## CaY2O4 (Fd-3m)
r²SCAN results
band edge's slope at 300 K (valence edge at a fixed lattice): 0.36 meV/K
band edge's zero point shift (valence edge at a fixed lattice): 276 meV
band edge's shift at 300 K (valence edge at a fixed lattice): 331 meV

## ordered Hg₀.₅Zn₀.₅Se (Pmn2₁)
r²SCAN results
band edge's slope at 300 K (valence edge at a fixed lattice): 0.01 meV/K
band edge's zero point shift (valence edge at a fixed lattice): 23 meV
band edge's shift at 300 K (valence edge at a fixed lattice): 17 meV

## HfS₂ (R-3m)
r²SCAN results
band edge's slope at 300 K (conduction edge at a fixed lattice): -0.06 meV/K
band edge's zero point shift (conduction edge at a fixed lattice): -41 meV
band edge's shift at 300 K (conduction edge at a fixed lattice): -44 meV

## MgHgS2 (P3m1)
r²SCAN results
band edge's slope at 300 K (conduction edge at a fixed lattice): -0.09 meV/K
band edge's zero point shift (conduction edge at a fixed lattice): -36 meV
band edge's shift at 300 K (conduction edge at a fixed lattice): -49 meV

## Sr2ScSbO6 (P21/c)
r²SCAN results
band edge's slope at 300 K (valence edge at a fixed lattice): 0.37 meV/K
band edge's zero point shift (valence edge at a fixed lattice): 312 meV
band edge's shift at 300 K (valence edge at a fixed lattice): 368 meV

## Sn₂P₂S₆ (Pc)
r²SCAN results
band edge's slope at 300 K (valence edge at a fixed lattice): 0.41 meV/K
band edge's zero point shift (valence edge at a fixed lattice): 79 meV
band edge's shift at 300 K (valence edge at a fixed lattice): 171 meV

## Mg6GeO8 (Fm-3m)
r²SCAN results
band edge's slope at 300 K (conduction edge at a fixed lattice): -0.28 meV/K
band edge's zero point shift (conduction edge at a fixed lattice): -223 meV
band edge's shift at 300 K (conduction edge at a fixed lattice): -257 meV

## monoclinic ZnAs₂
r²SCAN results
band edge's slope at 300 K (conduction edge at a fixed lattice): -0.10 meV/K
band edge's zero point shift (conduction edge at a fixed lattice): -15 meV
band edge's shift at 300 K (conduction edge at a fixed lattice): -37 meV

## B3 BeTe
r²SCAN results
band edge's slope at 300 K (valence edge at a fixed lattice): 0.14 meV/K
band edge's zero point shift (valence edge at a fixed lattice): 42 meV
band edge's shift at 300 K (valence edge at a fixed lattice): 69 meV

## LiAlMo₂O₈ (P-1)
r²SCAN results
band edge's slope at 300 K (conduction edge at a fixed lattice): -0.63 meV/K
band edge's zero point shift (conduction edge at a fixed lattice): -462 meV
band edge's shift at 300 K (conduction edge at a fixed lattice): -584 meV

## KHoS2 (R-3m)
r²SCAN results
band edge's slope at 300 K (valence edge at a fixed lattice): 0.26 meV/K
band edge's zero point shift (valence edge at a fixed lattice): 91 meV
band edge's shift at 300 K (valence edge at a fixed lattice): 138 meV

## chalcopyrite MgGeP₂
r²SCAN results
band edge's slope at 300 K (valence edge at a fixed lattice): 0.17 meV/K
band edge's zero point shift (valence edge at a fixed lattice): 35 meV
band edge's shift at 300 K (valence edge at a fixed lattice): 68 meV